| Crystal | System | Method | Remark | Oxygen-17 quadrupolar coupling C_Q [MHz] |
|---|---|---|---|---|
| low-density amorphous InGaZnO₄ (4.75 g/cm³) | O atom (bonded to 1 Ga and 3 Zn at 1.96 to 2.08 Å), defect-free quenched configuration #4 | r²SCAN with semicore states | such values missed their lab check; a learned potential made the glass | 1.61 |